Simulation summary

When the W2C(010)/cubic GaN(110) contact is calculated with r2SCAN+rVV10 with HSE06 band edges (remark: this method failed a lab check: a barrier's change between two metals on one substrate), the ΦBn is 0.66 eV and the ΦBp is 2.35 eV.